According to HSE06 hybrid DFT, a (101̄0) slab of Zr₆PdSe₂ (about 13 Å thick (on the ordered crystal's own axes), with Hf for the outermost Zr) has a DOS within ~0.2 eV of E_F of 0.645 states/eV per atom.

According to GGA-PBEsol, the (112̄0) surface of ZrNb₂CrC₄ [R3m, #160] (6.3 Å film) has a DOS within ~0.2 eV of E_F of 0.437 states/eV per atom and a largest atomic spin magnetic moment of 0.000 μ_B.

At the HISS level, VPd₃ [P6₃/mmc, #194] (remark: doubtful: the cells may be in different spin or electronic states, so their differences needn't come from the stated change) shows a DOS within ~0.2 eV of E_F of 0.437 states/eV per atom, a spin polarization ratio near the Fermi energy of 40.16 % and a largest atomic spin magnetic moment of 2.362 μ_B.

According to GGA-PBEsol, a (001) film of Ta3Mo (about 11 Å thick ({332} on the underlying cubic axes), with Nb for the outermost Ta) has a DOS within ~0.2 eV of E_F of 0.895 states/eV per atom.

According to r2SCAN meta-GGA, the (101̄0) surface of BaPdAg₂Ga₄ [R3̄m, #166] (6.3 Å film) has a DOS within ~0.2 eV of E_F of 0.369 states/eV per atom.

At the optB88-vdW level, the (101̄0) surface of SrAu₂AgZn₂ [P3̄m1, #164] (3.9 Å film) (remark: doubtful) shows a DOS within ~0.2 eV of E_F of 0.244 states/eV per atom.

According to r2SCAN+rVV10, the (101̄0) surface of Sc₃RuAl₃Sn₂ [P6̄2m, #189] (12.0 Å film) has a DOS within ~0.2 eV of E_F of 0.418 states/eV per atom.

According to GGA-PBEsol, the (100) surface of NiBi (nickel bismuthide) [Cmcm, #63] (7.4 Å film) has a DOS within ~0.2 eV of E_F of 0.794 states/eV per atom.

According to r2SCAN meta-GGA, the (110) surface of UAu2Al2 [Cmme] (4.3 Å film) (remark: not the ground state) has a DOS within ~0.2 eV of E_F of 0.763 states/eV per atom, a spin polarization ratio near the Fermi energy of 11.55 % and a largest atomic spin magnetic moment of 2.823 μ_B.

At the GGA-PBEsol level, a (100) slab of V₃Mo (about 9 Å thick ({100} on the underlying cubic axes), with Nb for the outermost V) shows a DOS within ~0.2 eV of E_F of 1.185 states/eV per atom.

At the r2SCAN+rVV10 level, LaNiCuGa [R3m, #160] shows a DOS within ~0.2 eV of E_F of 0.678 states/eV per atom and a mean carrier speed at the Fermi energy of 3.990 10⁵ m/s.

According to vdW-DF3-opt1, a (110) slab of Hf₃RhCu₂ (about 9 Å thick ({110} on the underlying cubic axes), with Ni for the outermost Cu) has a DOS within ~0.2 eV of E_F of 0.878 states/eV per atom.

According to BEEF-vdW, a (001) slab of Y₅InTe₄ (about 9 Å thick (on the ordered crystal's own axes)) has a DOS within ~0.2 eV of E_F of 0.439 states/eV per atom.

At the r2SCAN+SOC level, a sheet of TaMoS3Te [P2/m] (3 layers) shows a DOS within ~0.2 eV of E_F of 0.457 states/eV per atom.

According to DFT-LDA, Sn4S5 [I4/m] has a DOS within ~0.2 eV of E_F of 0.415 states/eV per atom.

At the WC level, the (110) surface of AuZn₂Ga [P4/mmm, #123] (12.3 Å film) shows a DOS within ~0.2 eV of E_F of 0.262 states/eV per atom.

According to r2SCAN+SOC, the (110) surface of BaAu₂ [I4₁/amd, #141] (9.4 Å film) (remark: doubtful) has a DOS within ~0.2 eV of E_F of 0.339 states/eV per atom.

At the HSEsol level, Nb4InC2P [P-6m2] shows a DOS within ~0.2 eV of E_F of 0.369 states/eV per atom.

According to HSE06 hybrid DFT, PtPdCu₂ [Fm3̄m, #225] has a DOS within ~0.2 eV of E_F of 0.477 states/eV per atom and a mean carrier speed at the Fermi energy of 3.070 10⁵ m/s.

At the mBEEF level, a (110) slab of MgLaYAl (about 8 Å thick) shows a DOS within ~0.2 eV of E_F of 0.748 states/eV per atom.

According to GGA-PBEsol, the (110) surface of TiNi₄Al₅ [P4/mmm, #123] (8.1 Å film) has a DOS within ~0.2 eV of E_F of 0.585 states/eV per atom.

At the DFT-LDA level, YNbSi [I4/mmm] shows a DOS within ~0.2 eV of E_F of 1.141 states/eV per atom.

At the r2SCAN meta-GGA level, Ba₂TiSe₄ [I4/mmm, #139] shows a DOS within ~0.2 eV of E_F of 0.069 states/eV per atom.

At the TASK level, the (100) surface of Cu2In2Sb [C2/m] (17.2 Å film) shows a DOS within ~0.2 eV of E_F of 0.313 states/eV per atom.

According to DFT-LDA, a two-dimensional (2D) nanosheet of Nb₂Te [P4/nmm, #129] (2 layers) has a DOS within ~0.2 eV of E_F of 0.731 states/eV per atom.

At the r2SCAN meta-GGA level, the (112̄0) surface of IrCo₂Ni [P6̄m2, #187] (6.5 Å film) shows a DOS within ~0.2 eV of E_F of 0.837 states/eV per atom, a spin polarization ratio near the Fermi energy of -52.55 % and a largest atomic spin magnetic moment of 2.190 μ_B.

According to HSE06 hybrid DFT, the (101) surface of Ag₂Cu₃ [I4/mmm, #139] (8.2 Å film) has a DOS within ~0.2 eV of E_F of 0.274 states/eV per atom.

According to TM, L21 TiFe₂Al has a DOS within ~0.2 eV of E_F of 0.876 states/eV per atom, a mean carrier speed at the Fermi energy of 2.121 10⁵ m/s, a spin polarization ratio near the Fermi energy of -80.41 % and a largest atomic spin magnetic moment of 0.589 μ_B.

At the r2SCAN meta-GGA level, Sc₆Sn₂Si [P6̄2m, #189] shows a DOS within ~0.2 eV of E_F of 1.154 states/eV per atom.

According to r2SCAN meta-GGA, TaWN₂ [Cmc2₁, #36] has a DOS within ~0.2 eV of E_F of 0.425 states/eV per atom.

At the HSE06 hybrid DFT level, the (110) surface of Zr₄TiC₅ [I4/mmm, #139] (4.6 Å film) shows a DOS within ~0.2 eV of E_F of 0.048 states/eV per atom.

At the vdW-DF3-opt2 level, Ti₅Ru₄Al [P4/mmm, #123] shows a DOS within ~0.2 eV of E_F of 0.528 states/eV per atom.